Computed values

crystal, space group, case, method, remark, result
Ca8Li6AlCd, Cmmm, -, SevenNet-l3i5 (machine-learned potential), -, shear modulus (Hill average) 8.49 GPa; Young's modulus (Hill average) 22.41 GPa; Poisson's ratio (Hill average) 0.320; longitudinal speed of sound in a polycrystal 4.280 km/s; transverse speed of sound in a polycrystal 2.204 km/s; elastic Debye temperature 237.0 K
tetragonal Al2Fe5Cr, #139, -, PET-OMat-S (machine-learned potential), -, shear modulus (Hill average) 105.5 GPa; Young's modulus (Hill average) 260.6 GPa; elastic constant C11 335.5 GPa; elastic constant C12 41.00 GPa; elastic constant C13 120.7 GPa; elastic constant C33 244.2 GPa
tetragonal HfFeMnSi2, #119, -, GGA-PBEsol, -, shear modulus (Hill average) 85.63 GPa; Young's modulus (Hill average) 223.4 GPa; elastic constant C11 280.9 GPa; elastic constant C12 155.3 GPa; elastic constant C13 138.0 GPa; elastic constant C33 291.5 GPa
BaAl2Sn2O8, P-3, -, rigid-ion Morse (force field), -, shear modulus (Hill average) 24.33 GPa; Young's modulus (Hill average) 64.66 GPa; elastic constant C11 110.2 GPa; elastic constant C12 58.21 GPa; elastic constant C13 40.07 GPa; elastic constant C33 81.97 GPa
tetragonal PdYSb2, #129, -, SevenNet-l3i5 (machine-learned potential), -, shear modulus (Hill average) 22.18 GPa; Young's modulus (Hill average) 60.34 GPa; elastic constant C11 109.0 GPa; elastic constant C12 48.93 GPa; elastic constant C13 58.64 GPa; elastic constant C33 96.37 GPa
Cd4SnTe5, I4/mmm, -, MACE-MPA-0 (machine-learned potential), -, shear modulus (Hill average) 19.10 GPa; Young's modulus (Hill average) 49.72 GPa; elastic constant C11 65.62 GPa; elastic constant C12 32.43 GPa; elastic constant C13 26.94 GPa; elastic constant C33 71.86 GPa
tetragonal Ga5Cu3Ru, #119, -, PET-OMat-S (machine-learned potential), -, shear modulus (Hill average) 21.49 GPa; Young's modulus (Hill average) 59.85 GPa; elastic constant C11 108.5 GPa; elastic constant C12 89.65 GPa; elastic constant C13 80.62 GPa; elastic constant C33 117.5 GPa
triclinic Ga4Ag4S6TeSe, #1, -, PET-MAD-S 1.6 (machine-learned potential), -, shear modulus (Hill average) 16.94 GPa; Young's modulus (Hill average) 46.03 GPa; Poisson's ratio (Hill average) 0.359; longitudinal speed of sound in a polycrystal 3.912 km/s; transverse speed of sound in a polycrystal 1.835 km/s; elastic Debye temperature 216.6 K
monoclinic Sc3LaAs4Se4, #6, -, MACE-MPA-0 (machine-learned potential), -, shear modulus (Hill average) 33.19 GPa; Young's modulus (Hill average) 85.52 GPa; Poisson's ratio (Hill average) 0.288; longitudinal speed of sound in a polycrystal 4.430 km/s; transverse speed of sound in a polycrystal 2.416 km/s; elastic Debye temperature 287.9 K
L12 NiPt3, Pm-3m, -, PET-OMat-S (machine-learned potential), -, shear modulus (Hill average) 74.72 GPa; Young's modulus (Hill average) 201.7 GPa; elastic constant C11 295.4 GPa; elastic constant C12 188.0 GPa; elastic constant C44 93.19 GPa; Poisson's ratio (Hill average) 0.350
trigonal NaRbFrSb, #164, -, GGA-PBEsol, -, shear modulus (Hill average) 7.15 GPa; Young's modulus (Hill average) 17.78 GPa; elastic constant C11 25.64 GPa; elastic constant C12 8.68 GPa; elastic constant C13 7.75 GPa
tetragonal MoHf8, #139, keeping the Ta8Mo lattice, SevenNet-l3i5 (machine-learned potential), -, shear modulus (Hill average) 24.45 GPa; Young's modulus (Hill average) 70.39 GPa; elastic constant C11 209.7 GPa; elastic constant C12 187.4 GPa; elastic constant C13 187.1 GPa; elastic constant C33 209.2 GPa
Sb2SSe2, P-3m1, -, rev-vdW-DF2, -, shear modulus (Hill average) 16.67 GPa; Young's modulus (Hill average) 43.16 GPa; elastic constant C11 82.44 GPa; elastic constant C12 27.45 GPa; elastic constant C13 18.57 GPa; elastic constant C33 41.40 GPa
monoclinic VNb4TaC3, #8, -, SevenNet-0 (machine-learned potential), -, shear modulus (Hill average) 67.11 GPa; Young's modulus (Hill average) 181.9 GPa; Poisson's ratio (Hill average) 0.355; longitudinal speed of sound in a polycrystal 5.939 km/s; transverse speed of sound in a polycrystal 2.814 km/s; elastic Debye temperature 391.8 K
CrVO4-type GaPO4, Cmcm, on the lattice of AlPO4, GGA-PBEsol, -, shear modulus (Hill average) 89.29 GPa; Young's modulus (Hill average) 224.7 GPa; Poisson's ratio (Hill average) 0.258; longitudinal speed of sound in a polycrystal 7.637 km/s; transverse speed of sound in a polycrystal 4.361 km/s
tetragonal Co6CrY, #123, -, PET-OMat-S (machine-learned potential), -, shear modulus (Hill average) 62.61 GPa; Young's modulus (Hill average) 160.2 GPa; elastic constant C11 184.1 GPa; elastic constant C12 82.66 GPa; elastic constant C13 98.19 GPa; elastic constant C33 160.6 GPa
ZrPtS3Se, Pm, -, rev-vdW-DF2, -, shear modulus (Hill average) 23.01 GPa; Young's modulus (Hill average) 57.61 GPa; Poisson's ratio (Hill average) 0.252
triclinic Ag4Cr, #2, -, PET-OMat-S (machine-learned potential), -, shear modulus (Hill average) 29.00 GPa; Young's modulus (Hill average) 77.51 GPa; highest zone-centre vibration of the computed cell 180.1 cm⁻¹; Poisson's ratio (Hill average) 0.337; longitudinal speed of sound in a polycrystal 3.576 km/s; transverse speed of sound in a polycrystal 1.776 km/s
TaCr3Al2C2, P3m1, -, SevenNet-l3i5 (machine-learned potential), -, shear modulus (Hill average) 66.61 GPa; Young's modulus (Hill average) 176.7 GPa; elastic constant C11 251.3 GPa; elastic constant C12 135.7 GPa; elastic constant C13 113.3 GPa; elastic constant C33 296.7 GPa
tetragonal BiGaPd2Hf2, #115, -, GGA-PBEsol, -, shear modulus (Hill average) 53.80 GPa; Young's modulus (Hill average) 142.1 GPa; elastic constant C11 212.6 GPa; elastic constant C12 79.21 GPa; elastic constant C13 103.4 GPa
rhombohedral Sn2In3Ag3Co4, #160, -, PET-OMat-S (machine-learned potential), not the ground state, shear modulus (Hill average) 26.81 GPa; Young's modulus (Hill average) 72.59 GPa; elastic constant C11 121.8 GPa; elastic constant C12 65.72 GPa; elastic constant C13 64.95 GPa; elastic constant C33 111.3 GPa
cubic AlFeRuTa, #216, -, GGA-PBEsol, -, shear modulus (Hill average) 137.8 GPa; Young's modulus (Hill average) 348.7 GPa; elastic constant C11 435.4 GPa; elastic constant C12 153.6 GPa; elastic constant C44 135.8 GPa
tetragonal MoHgO4, #88, -, r²SCAN+rVV10, -, shear modulus (Hill average) 16.87 GPa; Young's modulus (Hill average) 48.07 GPa; Poisson's ratio (Hill average) 0.425
tetragonal Al3Fe2Mn, #123, -, SevenNet-l3i5 (machine-learned potential), -, shear modulus (Hill average) 92.72 GPa; Young's modulus (Hill average) 227.8 GPa; elastic constant C11 243.8 GPa; elastic constant C12 110.1 GPa; elastic constant C13 98.10 GPa; elastic constant C33 177.9 GPa
orthorhombic Ni4TiHf2Ge4, #71, -, MACE-MPA-0 (machine-learned potential), -, shear modulus (Hill average) 81.00 GPa; Young's modulus (Hill average) 208.0 GPa; Poisson's ratio (Hill average) 0.284; longitudinal speed of sound in a polycrystal 5.295 km/s; transverse speed of sound in a polycrystal 2.910 km/s; elastic Debye temperature 394.4 K
triclinic Ga2Al2InSb5, #1, -, PET-OMat-S (machine-learned potential), -, shear modulus (Hill average) 25.01 GPa; Young's modulus (Hill average) 62.92 GPa; highest zone-centre vibration of the computed cell 301.9 cm⁻¹; energy relative to the Imm2 order -0.122 meV/atom; Poisson's ratio (Hill average) 0.258; Vickers hardness (empirical estimate) 3.776 GPa
trigonal Ga2In4P5As, #156, -, GGA-PBEsol, -, shear modulus (Hill average) 35.30 GPa; Young's modulus (Hill average) 90.32 GPa; elastic constant C11 119.1 GPa; elastic constant C12 43.38 GPa; elastic constant C13 38.34 GPa; elastic constant C33 136.1 GPa
BeMnO2, I-42d, on the lattice of BeCdO2, PET-OMat-S (machine-learned potential), -, shear modulus (Hill average) 53.03 GPa; Young's modulus (Hill average) 134.7 GPa; elastic constant C11 188.5 GPa; elastic constant C12 63.15 GPa; elastic constant C13 80.32 GPa; elastic constant C33 97.67 GPa
Ca4SSe3, R-3m, -, GGA-PBEsol, -, shear modulus (Hill average) 36.23 GPa; Young's modulus (Hill average) 88.89 GPa; elastic constant C11 99.82 GPa; elastic constant C12 27.72 GPa; elastic constant C13 35.13 GPa
trigonal In6NP4As, #156, -, GGA-PBEsol, -, shear modulus (Hill average) 29.04 GPa; Young's modulus (Hill average) 76.33 GPa; elastic constant C11 109.8 GPa; elastic constant C12 48.68 GPa; elastic constant C13 42.00 GPa; elastic constant C33 131.6 GPa
tetragonal Sn2InAu2Ag, #115, -, SevenNet-0 (machine-learned potential), -, shear modulus (Hill average) 2.57 GPa; Young's modulus (Hill average) 7.59 GPa; elastic constant C11 65.12 GPa; elastic constant C12 53.57 GPa; elastic constant C13 54.74 GPa; elastic constant C33 65.51 GPa
tetragonal PdCo2Fe5, #119, -, MACE-MPA-0 (machine-learned potential), -, shear modulus (Hill average) 74.16 GPa; Young's modulus (Hill average) 195.7 GPa; Poisson's ratio (Hill average) 0.319; longitudinal speed of sound in a polycrystal 5.736 km/s; transverse speed of sound in a polycrystal 2.955 km/s; elastic Debye temperature 426.7 K